YHBrI in P-6m2, neutral iodine vacancy, periodic cell with 32 atoms / vdW-DF2 / total spin moment per cell 1 μ_B / largest single-site spin moment (m_max) 0.149 μ_B
NaHClBr in Cm, sulfur dopant on a bromine site, substitution level 1/9 / vdW-DF-cx / total spin moment per cell 1 μ_B / largest single-site spin moment (m_max) 0.655 μ_B
HfZr2S4Se2 in P3m1, vanadium dopant on a hafnium site, substitution level 1/4 / MS0 (remark: doubtful: the moment doesn't fit the electron count, so bands are partly filled on this k-mesh) / total spin moment per cell 1.223 μ_B / largest single-site spin moment (m_max) 1.566 μ_B
PuCl3 (plutonium trichloride) in P6_3/m, neutral plutonium vacancy, periodic cell with 24 atoms / DFT (r2SCAN) / total spin moment per cell 22 μ_B / largest single-site spin moment (m_max) 4.532 μ_B